{"formula": "KBi2SbO6", "sg": "R3", "xc": "r²SCAN", "total (electronic + ionic) dielectric constant": 19.8}
{"formula": "OsSbP", "sg": "Pmn21", "xc": "r²SCAN+rVV10", "E_form [eV/atom]": -0.28}
{"formula": "KNbWO6", "sg": "P1", "xc": "r²SCAN, of the electrons alone, at long wavelengths", "RI": 2.072, "Δn": 0.084}
{"formula": "MgIn2SnP4", "sg": "I-4, #82", "xc": "HSE06", "theoretical E_gap [eV]": 1.62}
{"formula": "ReO3 (rhenium trioxide)", "sg": "Cmcm, #63", "xc": "phonons alone in r²SCAN, at 300 K", "electron mean free path λ at 300 K (r2SCAN) [nm]": 8.7}
{"formula": "LuCd2", "sg": "P6/mmm, #191", "xc": "a learned potential, quasi-harmonic to first order, on a structure that the potential relaxed and DFT didn't", "MLIP-predicted CLTE at T = 300 K, averaged over the three axes [ppm/°C]": 16.8, "mean Grüneisen constant at 300 K using a machine-learned force field": 1.88, "(∂P/∂T)_V at 300 K from a machine-learned interatomic potential [MPa/K]": 3.35, "α_a(300 K) from a machine-learned interatomic potential [ppm/°C]": 9.0, "b-axis CTE at 300 K (ML potential) [ppm/°C]": 9.0, "thermal expansion coefficient along the c axis at 300 K from a machine-learned potential [ppm/°C]": 32.4}
{"formula": "Li2PdH2", "sg": "I4/mmm", "xc": "r²SCAN", "smallest principal value of the phonon-limited resistivity tensor at 300 K [uOhm cm]": 7.42}
{"formula": "BeS2", "sg": "I-42d, #122", "xc": "r²SCAN", "theoretical smallest direct band-gap energy E_g,dir [eV]": 1.48}
{"formula": "Ba8CaTe3O18", "sg": "P2_1/c, #14", "xc": "r²SCAN", "mass density [g cm⁻³]": 6.28, "E_hull (compound itself excluded from the hull) [meV/atom]": 8, "cohesive energy per atom [eV/atom]": 5.08}
{"formula": "Li2AgB", "sg": "P3m1, #156", "xc": "r²SCAN", "E_form [eV/atom]": -0.14}
{"formula": "ScHf2C3", "sg": "I4/mmm", "xc": "r²SCAN", "theoretical E_gap [eV]": 0.00}
{"formula": "SrBi3O4Br3", "sg": "I4mm, #107", "xc": "rev-vdW-DF2", "E_form [eV/atom]": -1.57}
{"formula": "PtTaTe5", "sg": "Cmcm, #63", "xc": "r²SCAN+rVV10", "mass density [g cm⁻³]": 8.52, "E_hull (compound itself excluded from the hull) [meV/atom]": -9, "cohesive energy per atom [eV/atom]": 4.24, "N(E_F) [per eV per atom]": 0.20}
{"formula": "CaY3ScSi3", "sg": "P-31m, #162", "xc": "PBEsol, from the Fermi surface", "average unscreened plasma frequency [eV]": 1.26}
{"formula": "Mo2PoSe4", "sg": "P-3m1, #164", "xc": "r²SCAN+rVV10, from the Fermi surface", "average unscreened plasma frequency [eV]": 4.21}
{"formula": "NaYS4", "sg": "P4/nbm, #125", "xc": "r²SCAN", "theoretical smallest direct band-gap energy E_g,dir [eV]": 2.09}
{"formula": "KInI2Br2", "sg": "Cc", "xc": "r²SCAN+rVV10", "E_form [eV/atom]": -1.15}
{"formula": "PbAl2I2Br6", "sg": "C2/m", "xc": "r²SCAN", "electronic part of the relative permittivity (ε_el)": 3.49}
{"formula": "YAu2Si2", "sg": "I4/mmm, #139", "xc": "PBEsol, harmonic", "softest optical mode frequency at q = 0 in GGA-PBEsol (negative if unstable) [cm^-1]": 55, "highest Γ-point phonon frequency without LO-TO splitting (PBEsol) [cm^-1]": 487, "lowest cell-doubling zone-boundary phonon frequency from PBEsol (imaginary frequencies given as negative) [cm^-1]": 46, "PBEsol minimum phonon frequency ω_min (negative if imaginary, otherwise set to 0) [cm^-1]": 0, "highest phonon frequency calculated with PBEsol [cm^-1]": 487, "PBEsol mean phonon frequency ⟨ω⟩ [cm^-1]": 172}
{"formula": "SrAl2Te4", "sg": "I422, #97", "xc": "r²SCAN+rVV10 with independent particles and HSE06's gap, where absorption reaches 1 per μm", "remark": "by direct transitions alone, 0.95 eV above the indirect gap", "optical absorption edge taken at α = 1 μm⁻¹ [eV]": 3.10}
{"formula": "rock-salt cadmium sulfide", "sg": "Fm-3m, #225", "xc": "a calculation of effective masses (r²SCAN on HSE06's structure, without spin-orbit coupling)", "average hole effective mass (r2SCAN) [mₑ]": 0.52, "electron density-of-states effective mass [mₑ]": 0.51, "minimum directional electron effective mass [mₑ]": 0.24, "maximum directional electron effective mass [mₑ]": 0.24, "interband spacing to the next-higher band at the electron band edge [eV]": 5.00, "valence-band DOS effective mass [mₑ]": 10.35, "experimental value": "CdS (P63mc): electron mass = 0.2 m_e (300 K); CdS (wurtzite, zincblende): hole mass = 0.8 m_e (300 K)"}
{"formula": "TiO2 (titanium dioxide)", "sg": "Cmmm, #65", "xc": "r²SCAN", "net spin moment [μB per atom]": 0.00}
{"formula": "Mg3Se8", "sg": "R-3, #148", "xc": "r²SCAN", "theoretical E_gap [eV]": 0.00}
{"formula": "PdSBr2", "sg": "P-1, #2", "xc": "r²SCAN", "conduction-band effective mass [mₑ]": 1.12}
{"formula": "TmPt2B", "sg": "P6_222, #180", "xc": "r²SCAN", "mass density [g cm⁻³]": 14.92, "E_hull (compound itself excluded from the hull) [meV/atom]": -68, "N(E_F) [per eV per atom]": 0.19}
{"formula": "KBa2Bi3O9", "sg": "P-3m1, #164", "xc": "HSE06", "E_form [eV/atom]": -1.55}
{"formula": "LiGaH4", "sg": "I41/a", "xc": "r²SCAN+rVV10", "volume per atom [Å³ per atom]": 9.5}
{"formula": "RhTe3", "sg": "C2/m, #12", "xc": "r²SCAN+D4", "theoretical E_gap [eV]": 0.00}
{"formula": "HfZr2Sb3", "sg": "Cmcm, #63", "xc": "r²SCAN", "remark": "the magnetic order is undecided", "net spin moment [μB per atom]": 0.03}
{"formula": "Na8Ga26N25", "sg": "P3m1, #156", "xc": "r²SCAN", "E_form [eV/atom]": -0.52}
{"formula": "LiMgAg2", "sg": "Fm-3m, #225", "xc": "r²SCAN", "net spin moment [μB per atom]": 0.00}
{"formula": "Ca3N2 (calcium nitride)", "sg": "C2/m, #12", "xc": "r²SCAN", "mass density [g cm⁻³]": 2.88, "E_hull (compound itself excluded from the hull) [meV/atom]": 39, "cohesive energy per atom [eV/atom]": 4.08, "experimental value": "Ca3N2 (cubic, Ia-3): density = 2.63 g/cm³ (X-ray)"}